Simulation summary

* Ru (space group P63/mmc), under uniaxial tension along [10-10], all other stress components relaxed: r²SCAN ε_trans (⊥ load, ⊥ [-12-10]) at ε_axial = +15% -3.9 %, ε_trans (⊥ load, ⊥ [-12-10]) at ε_axial = +17.5% -5.0 %, ε_trans (⊥ load, ⊥ [-12-10]) at ε_axial = +20% -6.2 %